## lone nickel atom on a free-standing one-layer 1H-MoS2 membrane with a small pore of two neighbouring missing S columns
r²SCAN+rVV10 results
remark: this method missed its lab check
E_bind at the most favourable binding site, free-atom reference, positive when bound: 4.12 eV
energy of the transition state for crossing the sheet, with the free atom as zero: -2.67 eV
relative energy of the deepest site (zero: Ni atom in its bulk): 0.72 eV
energy of the penetration transition state referenced to bulk Ni: 2.18 eV
ΔE_min (ref. adatom on pristine sheet): -0.85 eV
energy relative to an adatom on the pristine sheet at the transition state for passing through: 0.61 eV